formula & symmetry & case & method & valence band maximum below the vacuum level [eV] & expt. \\
\hline
GaN (10-10) & - & slab thickness = 11.2 Å & PBE+D3(BJ) & 5.67 & GaN (P63mc): ionisation energy = 7.5 eV (p-type; sum of electron affinity and band gap) \\
trigonal ScAlN2 (11-20) & P3m1 & slab thickness = 5.0 Å & PBE & 4.26 & - \\
WMoS4 & - & nanosheet & HSE06 & 6.26 & - \\
rhombohedral LiBiO3 (11-20) & R-3c & slab thickness = 10.8 Å & PBE0@PBE & 9.09 & - \\
hexagonal CdS (11-20) & - & slab thickness = 8.4 Å & HSE06@PBE & 6.80 & CdS (P63mc): ionisation energy = 7.21 eV \\
M'-LuTaO4 (010) & P2/c & slab thickness = 10.8 Å & r²SCAN & 8.03 & - \\
monoclinic PdSeS (010) & P2_1/c & slab thickness = 8.5 Å & vdW-DF2 & 5.04 & - \\
monoclinic CdZnO2 (010) & Cm & slab thickness = 6.8 Å & PBE & 5.77 & - \\
monoclinic SnSiO4 (010) & Pc & slab thickness = 16.0 Å & r²SCAN & 8.69 & - \\
orthorhombic Sn2SSe (100) & Pmn2_1 & slab thickness = 4.1 Å & PBE & 4.92 & - \\
monoclinic GaAlO3 (100) & - & slab thickness = 5.9 Å & PBEsol & 7.22 & - \\
Ag3Br2I & I4/mmm & (110) surface, 5.8 Å film & PBEsol & 5.51 & - \\